DFT (PBEsol) predicts that Cd₄HgTe₅ (R3m, No. 160) (+1.6% biaxial strain in the (0001) plane) has a cell volume per atom of 34.9 Å³ per atom.
DFT-LDA predicts that YAlO3 (R-3c) has a heat of formation of -3.71 eV atom⁻¹. Experimentally, YAlO3 (perovskite, Pnma) has a formation enthalpy of -1813.4 kJ/mol (298 K).